MAX-phase AlTi2N, -3% biaxial strain parallel to (0001), zero out-of-plane strain by PET-MAD-S 1.6 (machine-learned potential) -> energy relative to the unstrained structure 23.64 meV atom⁻¹, average in-plane stress (tensile positive) -10.62 GPa
Ca2N (space group R-3m) by PBE -> computed Eg 0.00 eV
WNbC2 (space group Pmm2) by revPBE (remark: doubtful: it includes the strain energy of another functional's geometry) -> ΔEf -0.17 eV atom⁻¹
SnGe (space group F-43m) by PET-OMAD-S (machine-learned potential) (remark: without LO-TO splitting) -> maximum zone-center phonon frequency (no LO-TO splitting) 227 1/cm
Al3IrPtCo (space group P4mm, tetragonal) by PET-OMat-S (machine-learned potential) -> bulk modulus B0 190 GPa
AuRbTe (space group P6_3/mmc, hexagonal) by PET-OMAD-S (machine-learned potential) (remark: without LO-TO splitting) -> maximum zone-center phonon frequency (no LO-TO splitting) 128 1/cm
K2NiF4-type SnBa2O4 by GLLB-SC -> effective mass of electrons 0.46 m₀
hexagonal Y2O2S (space group P-3m1, trigonal) by HSE06@PBE -> computed min. direct gap 4.444 eV